| Formula | Space group | Functional | Remark | Highest Γ-point phonon frequency [cm-1] |
|---|---|---|---|---|
| Cd3Zn2S3Te2 | I-4m2 | PBEsol | without LO-TO splitting | 279 |
| La3IrAu | Cmcm | PBEsol | without LO-TO splitting | 149 |